Calculated properties

Formula, System, Theory, Remark, Result
"loss of H from cyclo[C(CH(CH2)2)CHCC(CH3)(O)CHCH]* to the surface, giving cyclo[C(CH(CH2)2)CCHC(CH3)(O)CCH]* + H*, on Ru(10-15)", -, harmonic transition-state theory on optB88-vdW//rev-vdW-DF2, the same calculation in rev-vdW-DF2 missed its lab check on barriers, "log10 of the forward rate constant in s⁻¹ (200 °C) 5.6; log10 of the forward rate constant in s⁻¹ (300 °C) 7.0; log10 of the forward rate constant in s⁻¹ (400 °C) 7.9; log10 of the backward rate constant in s⁻¹ (300 °C, per site at unit coverages) 6.9"
the reaction MoBr4* → MoBr3* + Br* on Mo(110) precovered with 8.0 N per nm², 1.12 nm² cell, harmonic transition-state theory on optB88-vdW//rev-vdW-DF2, "the same calculation in rev-vdW-DF2 missed its lab check on clean surfaces' barriers; the layer rearranges into a higher form than its reference, and a lower one may exist; an adsorbed state may be short-lived; it may split as it lands; the saddle has no imaginary mode on a rigid slab", log10 of the forward rate constant in s⁻¹ (200 °C) 7.9; log10 of the forward rate constant in s⁻¹ (300 °C) 8.8; log10 of the forward rate constant in s⁻¹ (400 °C) 9.4